First-principles data

LaIrPdGa2 in P4/nmm, neutral Pd vacancy, 30-atom cell; optB88-vdW; density of electronic states g(E) within roughly 0.4 eV on either side of the Fermi level 0.670 states/eV per atom
Ti3Zn2Ga in P4/mmm, No. 123; DFT-HSE06; density of electronic states g(E) within roughly 0.2 eV on either side of the Fermi level 0.689 states/eV per atom
stannite Cu2HgSnTe4, indium-on-copper substitution (InCu), 1 of 8 replaced; DFT-HSE06 (remark: doubtful: it includes the strain energy of another functional's geometry); substitution energy 1.00 eV
MoCu in P4/mmm, No. 123; PBEsol+DMFT; highest long-lived on-site d-electron moment in the paramagnetic (PM) phase 0.091 Bohr magnetons; max. d-shell μ_inst 1.761 Bohr magnetons; quasiparticle mass renormalisation 1.104
MgIr8, slab cut parallel to the (110) plane, slab thickness ca. 12 Å, Miller indices {100} in the underlying cubic lattice, Pt substitution at the outermost Ir positions; SG4; density of electronic states g(E) within roughly 0.2 eV on either side of the Fermi level 1.140 states/eV per atom
(100)-oriented CaRh2Ge2 surface in P4/nmm, No. 129, d_slab = 6.3 Å; DFT-r2SCAN; avg. NN distance rNN 2.559 Å; slab thickness between the outermost nuclei 4.281 Å; shortest interatomic contact 2.392 Å
permingeatite (Cu3SbSe4), tantalum-on-copper substitution (TaCu) (site 2 of 2), 1 of 12 replaced; MS-PBEl; density of electronic states g(E) within roughly 0.4 eV on either side of the Fermi level 0.380 states/eV per atom
Li3YAs2, slab cut parallel to the (10-10) plane, thickness ≈ 11 Å, indices referred to the ordered cell; DFT-r2SCAN; CBM depth below vacuum 3.51 eV
(100)-oriented K4H3F surface in I4/mmm, No. 139, d_slab = 8.2 Å; DFT-HSE06; slab thickness between the outermost nuclei 5.660 Å; shortest interatomic contact 2.679 Å
CsCl-type PdAl; DFT-PBEsol; density of electronic states g(E) within roughly 0.4 eV on either side of the Fermi level 0.319 states/eV per atom
chalcopyrite ZnSnAs2; DFT-HSE06; lattice constant a 5.885 Å; unit cell dimension c 11.79 Å; vs observed: a = 5.852 Å
ScGe2TaO8 in I-4, No. 82, neutral tantalum-on-germanium antisite (TaGe) (site 1 of 2), 24-atom supercell; r2SCAN+D3(BJ)-ATM; M_tot per cell 1 Bohr magnetons; largest local spin magnetic moment μ_spin 0.434 Bohr magnetons
MgZn2Te3 in Cc, Se substituting for Te (site 3 of 3), 1 in 18; DFT-HSE06; substitution energy -0.43 eV
(101)-oriented SrNi4In2 surface in I4/mcm, No. 140, d_slab = 13.8 Å; DFT-HSE06; calculated Eg 0.00 eV
(001)-oriented TaNb4 surface in I4/m, No. 87, d_slab = 9.8 Å; HSE12s; calculated Eg 0.00 eV
(10-10)-oriented LiCrSe2 surface in P-3m1, No. 164, d_slab = 9.5 Å; LDA+U; CBM depth below vacuum 5.67 eV
LiSrBO3 in P21/c, K substituting for Sr, 1 in 4; DFT-PBEsol; M_tot per cell 0.995 Bohr magnetons; largest local spin magnetic moment μ_spin 0.099 Bohr magnetons
SrCo3Ge2 in P6/mmm, No. 191, aluminum-on-germanium substitution (AlGe), 1 of 12 replaced; DFT-r2SCAN; lattice constant a 5.474 Å; unit cell dimension c 3.532 Å; average nearest-neighbor distance at the 6-coordinate dopant site 2.413 Å; per-atom volume change ΔV/V0 0.095 %
Mg3ZnO4 in C2/c, No. 15, sodium-on-magnesium substitution (NaMg) (site 2 of 2), 1 of 12 replaced; DFT-HSE06 (remark: doubtful: the k-mesh, or the interpolation on it, may be too coarse); calculated largest energy gap near the Fermi level 4.216 eV; calculated occupied-unoccupied gap 0.172 eV; M_tot per cell 1 Bohr magnetons; largest local spin magnetic moment μ_spin 0.231 Bohr magnetons
(110)-oriented Mg2Rh3In surface in P4/mmm, No. 123, d_slab = 8.9 Å; rev-vdW-DF2; work function 4.58 eV
Si5C in Cmc2_1, No. 36, germanium-on-carbon substitution (GeC), 1 of 6 replaced; OFR2 (remark: doubtful: it includes the strain energy of another functional's geometry); substitution energy -1.11 eV
Pt2SSe3 in P3m1, No. 156, bromine-on-selenium substitution (BrSe) (site 1 of 3), with 8.33% bromine; DFT (LDA); density of electronic states g(E) within roughly 0.4 eV on either side of the Fermi level 0.311 states/eV per atom
Hf4S5Se2Te in Cm, No. 8, bromine-on-sulfur substitution (BrS) (site 2 of 5), 1 of 20 replaced; r2SCAN+rVV10; density of electronic states g(E) within roughly 0.4 eV on either side of the Fermi level 0.227 states/eV per atom
CdP2 in Pna2_1, No. 33, iron-on-cadmium substitution (FeCd), 1 of 8 replaced; DFT-PBEsol; substitution energy 1.20 eV
Ag3TeSe3F in R3m, No. 160; DFT-HSE06; onset of the high-absorption region (α ≥ 10/μm) 2.318 eV; reflectance at 589 nm 24.20 %; n(589 nm) 2.929; 589 nm extinction coefficient 0.133; n(193 nm) 1.963; 193 nm extinction coefficient 1.106
CsKHgTe in P4222; r2SCAN+D3(BJ) (remark: doubtful: it includes the strain energy of another functional's geometry); heat of formation -0.91 eV atom⁻¹
Ca5GaGe2 in I4/mcm, No. 140; DFT-r2SCAN; lattice constant a 7.754 Å; unit cell dimension c 14.96 Å
HfTi2VO8 in Immm, No. 71; DFT-HSE06 (remark: doubtful: it includes the strain energy of another functional's geometry); heat of formation -3.10 eV atom⁻¹
Mg2TiGa in P4/mmm, No. 123, neutral titanium vacancy (VTi), 32-atom host supercell, chemical potentials taken from the elemental phases; DFT-HSE06 (remark: doubtful: it includes the strain energy of another functional's geometry); ΔEf 1.01 eV
TiPt2CuAl2 in P2/m, No. 10; DFT-r2SCAN; lattice constant a 4.662 Å; b lattice parameter 7.947 Å; unit cell dimension c 5.287 Å; crystal density 10.24 g/cm3; avg. NN distance rNN 2.486 Å; conventional-cell β 113.1 degrees
YRu4P2 in P4_2/mnm, No. 136; HSE12s; density of electronic states g(E) within roughly 0.4 eV on either side of the Fermi level 0.563 states/eV per atom
MgGeF4 in P1, sheet, 1 layer; DFT (LDA) (remark: doubtful: it includes the strain energy of another functional's geometry); heat of formation -2.80 eV atom⁻¹